Task: estimate the LDA on r2SCAN+rVV10 geometries result for a free-standing (112) slab of tetragonal (P42/nmc) Hf0.5Zr0.5O2 with 7 cation layers (indexed on a 3.6 × 3.6 × 5.2 Å cell, Hf and Zr in alternate planes, bare) (remark: not checked against measurements; the film left that phase as it relaxed, and what it became depends on the search).
Answer: surface excess energy per unit area relative to the parent crystal, averaged over both sides 1.814 J/m^2, relative energy ΔE referenced to monoclinic P21/c bulk 677.8 meV per cation and absolute electrostatic potential energy difference between the vacuum regions on either side of the slab 0.01 eV